| crystal | symmetry | functional | calculated band gap E_g [eV] |
|---|---|---|---|
| ordered CdS₀.₂₅Se₀.₂₅Te₀.₅ | I4̄2m, no. 121 | HSE06 | 1.35 |